Calculated properties

formula & space group & case & method & dominant Raman peak position (150–450 cm⁻¹ window) [cm⁻¹] & Raman efficiency of the most intense line between 150 and 450 cm⁻¹ [10⁻⁹ per cm and steradian] & combined scattering efficiency of all Raman peaks from 150 to 450 cm⁻¹ (longitudinal optical phonons omitted) [10⁻⁹ per cm and steradian] & area of the strongest Raman peak at 150–450 cm⁻¹ normalized to the total area above 50 cm⁻¹ (LO phonons omitted) [%] & frequency of the highest phonon mode at Γ without the non-analytical term correction (NAC) [cm⁻¹] \\
\hline
GeI2 & Pnma & window: 150 450 & r2SCAN+D4 & 172 & 1440.6 & 1828.2 & 14 & 193 \\